First-principles data

Formula & Symmetry & Functional & Volume per atom [A^3/atom] \\
\hline
intermetallic TiMo & Amm2, #38 & DFT (r2SCAN) & 15.9 \\